We ran r2SCAN meta-GGA on TaRh2Al3 [P4mm, #99] and found that its ρ(300 K) is 46.6 μΩ·cm. When V6WSi [Pm-3, #200] is calculated with PET-OMat-S (machine-learned potential), the G_VRH is 75.28 GPa, the Hill-averaged Young's modulus is 201.0 GPa, the C11 is 322.0 GPa, the C12 is 143.2 GPa, the C44 is 67.12 GPa and the isotropic Poisson ratio (VRH) is 0.335. When SrCdO2 [R-3m, #166] is calculated with RPA@r²SCAN, the enthalpy of formation is -2.13 eV atom⁻¹. When K2Rb2SSe [P4mm] is calculated with PET-OMat-S (machine-learned potential) (remark: without LO-TO splitting), the maximum zone-center phonon frequency (no LO-TO splitting) is 186 cm-1. When La2Ni3Ga [P-6m2, #187] is calculated with SevenNet-l3i5 (machine-learned potential) (remark: without LO-TO splitting), the maximum zone-center phonon frequency (no LO-TO splitting) is 226 cm-1. When KCe2FeO6 [R-3, #148] is calculated with DFT (PBEsol) (remark: doubtful), the crystallographic density Dx is 5.147 g cm⁻³, the mean nearest-neighbour distance is 2.118 Å, the lattice parameter a is 6.024 Å and the cell parameter along the c axis is 14.51 Å. When Nb3CrC4 [Pm-3m, #221] is calculated with MS1, the net magnetic moment μ is 0.29 Bohr magnetons per atom. We ran HISS on MgAuZn2Se4 [I-42m, #121] (+2.4% biaxial strain in the (001) plane) (remark: without LO-TO splitting) and found that its maximum zone-center phonon frequency (no LO-TO splitting) is 264 cm-1. When CuYO2 [C2/m, #12] is calculated with r2SCAN meta-GGA, the V/N is 15.3 Å³/atom. We ran DFT-LDA on Ge3SSe5 [P3m1] (remark: doubtful: it includes the strain energy of another functional's geometry) and found that its enthalpy of formation is -0.16 eV atom⁻¹. We ran r2SCAN meta-GGA on KLi2AsBr6 [R-3, #148] and found that its enthalpy of formation is -1.38 eV atom⁻¹. We ran r²SCANh on CdHgS2 [Pmc21] (on the lattice of MgHgS2) and found that its theoretical energy band gap is 1.38 eV. We ran DFT-LDA on Ta3Ti3N4 [P4mm, #99] and found that its theoretical energy band gap is 0.00 eV. When Sr3NF3 [P2_1/m, #11] is calculated with DFT (PBEsol), the G_VRH is 31.63 GPa, the Hill-averaged Young's modulus is 79.87 GPa, the isotropic Poisson ratio (VRH) is 0.263, the vL (polycrystal) is 4.758 km s⁻¹ and the polycrystalline transverse sound velocity is 2.700 km s⁻¹. We ran DFT (PBEsol) on Sc4In3N7 [Immm, #71] and found that its ΘD (elastic) is 634.7 K. When Ca3In2Sn [Cmmm] is calculated with HSE06 hybrid DFT, the theoretical energy band gap is 0.00 eV. We ran DFT (PBEsol) on Ba2TaVN6 [Amm2, #38] (remark: doubtful: the cell and its end members may not have kept one structure) and found that its mixing energy relative to BaVN3 and BaTaN3 in the Cmcm structure is 12.70 meV per atom. When AgGa2AsTe2 [I-4m2, #119] is calculated with r²SCAN+SOC, the V/N is 27.9 Å³/atom. We ran r2SCAN meta-GGA on Na2Mg2PAs [P4mm] and found that its V/N is 21.9 Å³/atom. We ran HSE06 hybrid DFT on rhombohedral perovskite BiAlO3 (+2.4% biaxial strain in the (11-20) plane) and found that its theoretical minimum vertical band gap is 4.193 eV. When half-Heusler ZrRhSb (+1.5% biaxial strain in the (110) plane) is calculated with SCAN+rVV10, the V/N is 20.8 Å³/atom. We ran HSE06 hybrid DFT on Cu6As2O6SeS [R3] (remark: doubtful: it relaxed to a cell whose proportions differ from the given one's by over 8%) and found that its theoretical minimum vertical band gap is 1.181 eV. We ran HSE12s on Ca2GaSn [P4/mmm, #123] and found that its V/N is 27.2 Å³/atom. We ran HSE06 hybrid DFT on Mg2ZrCu4Ge [P4/mmm] and found that its V/N is 15.7 Å³/atom.